Relaxed structures from a DFT study of Cl on P's site in GaAl3P4 (P-43m)

They can include metastable forms and reference structures, such as a clean host or a free molecule. Learned potentials proposed many of the starting structures, and made any amorphous part.

A periodic cell (Al18ClGa6P23), relaxed in HSE06 with forces of up to 0.13 eV/Å left:
48
Lattice="-5.4726 -5.4726 5.4726 -5.4726 5.4726 5.4726 -5.4726 0 -10.9453" pbc="T T T"
P -6.732 1.337 -6.901
Al -8.035 -2.394 -5.631
Ga -5.325 0.047 -5.451
Al -8.147 2.674 -5.537
Ga -10.499 5.135 -5.023
P -6.743 -1.245 -4.084
P -9.574 1.4 -4.098
Cl -9.464 -3.181 -3.996
Al -5.526 -2.76 -2.702
Al -8.204 0.051 -2.721
Al -11.02 2.673 -2.678
Al -5.423 2.707 -2.713
Al -11.1 -2.4 -2.562
Al -2.608 0.023 -2.607
P -4.105 -1.383 -1.382
P -9.556 -1.258 -1.263
P -12.415 1.336 -1.292
P -6.817 1.369 -1.342
P -9.599 4.019 -1.344
Al -8.171 -2.769 -0.031
Ga -5.452 -0.035 0.01
Al -8.196 2.718 0.031
Ga -10.969 0.044 0.104
P -4.083 1.377 1.323
P -9.455 -4.103 1.43
P -12.281 -1.461 1.355
P -6.829 -1.405 1.377
P -9.581 1.393 1.427
P -6.853 4.113 1.376
Al -13.998 -0.233 2.415
Al -8.215 -0.036 2.732
Al -2.7 0.023 2.654
Al -5.483 2.704 2.694
Al -5.517 -2.801 2.798
P -12.515 1.264 3.911
P -4.124 -1.28 4.018
P -9.559 -1.385 4.124
P -6.861 1.363 4.078
P -4.08 3.991 4.053
P -6.615 -4.238 4.336
Al -8.135 -2.784 5.437
Ga -11.054 -0.003 5.374
Ga -5.47 0.048 5.463
Al -8.263 2.686 5.459
P -6.913 -1.265 6.822
P -9.69 1.351 6.799
P -6.898 3.984 6.858
Al -8.332 0.026 8.201

A periodic cell (Al18ClGa6P23, charge +2), relaxed in DD-RSH-CAM:
48
Lattice="-5.4726 -5.4726 5.4726 -5.4726 5.4726 5.4726 -5.4726 0 -10.9453" pbc="T T T"
P -6.876 -1.399 -9.533
P -6.85 1.349 -6.844
Al -8.065 -2.603 -5.581
Ga -5.454 0.015 -5.452
Al -8.212 2.722 -5.458
P -6.822 -1.362 -4.065
P -9.568 1.363 -4.1
Cl -9.501 -4.022 -4.036
Al -2.757 -0.003 -2.756
Al -8.197 0.026 -2.733
Al -10.925 2.72 -2.744
Al -11.054 -2.606 -2.606
P -6.825 -4.067 -1.361
P -15.008 -1.398 -1.404
P -9.532 -1.365 -1.367
P -4.091 -1.368 -1.373
P -12.309 1.349 -1.376
P -6.842 1.384 -1.375
P -9.591 4.107 -1.376
Al -8.2 -2.737 0.025
Ga -10.907 0.014 0.011
Ga -5.485 -0.012 -0.014
Al -8.195 2.741 -0.003
P -12.312 -1.365 1.345
P -9.576 -4.082 1.378
P -6.841 -1.374 1.38
P -9.549 1.379 1.371
P -4.119 1.362 1.363
P -6.851 4.111 1.37
Al -10.946 -2.73 2.745
Al -5.458 -2.744 2.706
Al -8.198 -0.001 2.737
Al -2.771 0.016 2.731
Al -10.904 2.731 2.736
Al -5.49 2.723 2.708
Al -13.545 -0.1 2.864
P -6.87 -4.064 4.076
P -9.566 -1.371 4.089
P -4.121 -1.381 4.105
P -6.845 1.38 4.095
Ga -5.73 5.217 5.218
Al -8.246 -2.742 5.481
Ga -10.938 -0.018 5.468
Ga -5.475 0.026 5.466
Al -8.228 2.718 5.457
P -6.842 -1.379 6.817
P -9.574 1.363 6.833
Al -8.209 0.013 8.178

A periodic cell (Al18ClGa6P23, charge +1, net moment 1 μB), relaxed in DD-RSH-CAM:
48
Lattice="-5.4726 -5.4726 5.4726 -5.4726 5.4726 5.4726 -5.4726 0 -10.9453" pbc="T T T"
P -6.88 -1.406 -9.516
P -6.85 1.351 -6.846
Al -8.055 -2.587 -5.59
Ga -5.45 0.026 -5.461
Al -8.204 2.732 -5.461
P -6.817 -1.346 -4.071
P -9.576 1.368 -4.11
Cl -9.467 -3.991 -3.993
Al -8.205 0.037 -2.741
Al -2.746 0.011 -2.746
Al -10.927 2.731 -2.736
Al -11.064 -2.583 -2.587
P -6.827 -4.07 -1.365
P -14.994 -1.407 -1.406
P -4.092 -1.36 -1.374
P -9.534 -1.347 -1.354
P -12.311 1.352 -1.377
P -6.847 1.383 -1.372
P -9.58 4.122 -1.382
Al -8.199 -2.737 0.025
Ga -10.918 0.024 0.017
Ga -5.473 -0.001 -0.014
Al -8.197 2.747 -0.002
P -9.582 -4.075 1.374
P -12.316 -1.351 1.356
P -6.838 -1.361 1.369
P -9.549 1.381 1.375
P -4.116 1.362 1.367
P -6.851 4.114 1.373
Al -10.95 -2.727 2.746
Al -5.468 -2.741 2.703
Al -8.19 0.003 2.746
Al -2.769 0.001 2.733
Al -10.907 2.736 2.736
Al -5.485 2.736 2.723
Al -13.578 -0.055 2.829
P -6.869 -4.056 4.074
P -9.575 -1.359 4.094
P -4.126 -1.385 4.103
P -6.84 1.381 4.106
Ga -5.86 5.071 5.088
Al -8.245 -2.74 5.473
Ga -10.943 -0.011 5.478
Ga -5.482 0.006 5.463
Al -8.218 2.736 5.466
P -6.847 -1.383 6.818
P -9.575 1.36 6.834
Al -8.21 -0.001 8.184

A periodic cell (Al18ClGa6P23), relaxed in DD-RSH-CAM:
48
Lattice="-5.4726 -5.4726 5.4726 -5.4726 5.4726 5.4726 -5.4726 0 -10.9453" pbc="T T T"
P -6.729 1.334 -6.904
Al -8.043 -2.399 -5.631
Al -8.141 2.67 -5.536
Ga -5.319 0.048 -5.444
Ga -10.5 5.144 -5.027
P -6.753 -1.245 -4.087
P -9.57 1.401 -4.096
Cl -9.474 -3.183 -4.005
Al -5.524 -2.755 -2.714
Al -8.2 0.056 -2.72
Al -11.021 2.668 -2.677
Al -5.43 2.704 -2.712
Al -11.097 -2.404 -2.566
Al -2.611 0.01 -2.606
P -4.109 -1.391 -1.38
P -9.552 -1.259 -1.271
P -12.423 1.335 -1.295
P -6.819 1.369 -1.333
P -9.604 4.013 -1.346
Al -8.176 -2.772 -0.035
Ga -5.449 -0.037 0.02
Al -8.201 2.72 0.033
Ga -10.971 0.041 0.099
P -4.08 1.384 1.335
P -9.448 -4.097 1.443
P -12.283 -1.464 1.358
P -6.836 -1.415 1.378
P -9.579 1.392 1.424
P -6.852 4.104 1.378
Al -13.992 -0.234 2.425
Al -8.216 -0.037 2.727
Al -2.699 0.024 2.658
Al -5.48 2.71 2.701
Al -5.511 -2.798 2.794
P -12.507 1.269 3.907
P -4.123 -1.278 4.018
P -9.554 -1.394 4.113
P -6.866 1.367 4.07
P -4.069 3.993 4.057
P -6.626 -4.226 4.328
Al -8.14 -2.778 5.446
Ga -11.049 -0.011 5.373
Ga -5.472 0.053 5.463
Al -8.255 2.692 5.459
P -6.913 -1.265 6.828
P -9.685 1.358 6.794
P -6.894 3.988 6.865
Al -8.334 0.028 8.196
